DFT results

PBEsol on r²SCAN+rVV10 geometries predicts that a free-standing (001) film of 6 cation layers cut from antipolar orthorhombic (Pbca) Hf0.5Zr0.5O2 (indexed on a 10.0 × 5.2 × 5.1 Å cell, Hf and Zr in alternate planes, bare, doped with 2 Y for Hf and 1 O vacancy per 53 Å² cell, dopants in the outermost cation layer) (remark: the same calculation in r2SCAN+rVV10 missed its lab check; includes a lasting rearrangement of the host; includes a rearrangement of a face with the dopants in the middle) has a segregation energy relative to the middle of the film (negative = favorable) of -0.600 eV per Y.
r²SCAN on r²SCAN+rVV10 geometries gives a free-standing (1̄11) slab of monoclinic (P21/c) HfO₂ with 6 cation layers (bare, doped with 2 Y for Hf and 1 O vacancy per 44 Å² cell, dopants in the second cation layer) (remark: the same calculation in r2SCAN+rVV10 missed its lab check; includes a move of the O vacancy to the surface) a segregation energy relative to the middle of the film (negative = favorable) of -0.509 eV per Y.